DFT results

Crystal & Space group & System & Method & Remark & Result \\
\hline
Ni3V2 & Cmcm, #63 & - & PBEsol & - & mean atomic volume 11.3 A^3/atom \\
Sb4MnSe8 & R-3m, #166 & +2.4% equibiaxial strain in (0001) & HSE06 & doubtful: the run may have ended in a false, metastable or unconverged electronic or spin state & largest single-site spin moment (m_max) 4.329 μB \\